At the r²SCAN level, RaBaReO4 [P4/nmm] shows a formation energy of -2.42 eV/atom. At the r2SCAN+U level, NiO(OH) [P-3m1] shows a formation energy of -1.01 eV/atom. Experiment gives NiO(OH) (phase not stated) a formation enthalpy of -391.2 kJ/mol (298 K).